First-principles data

With HSE06, we obtain for MnTlCs₂Cl₆ (Fm-3m) a calculated band gap of 0.00 eV.
Calculations on TiCl₂ (R3m) with rVV10 yield a calculated band gap of 0.76 eV.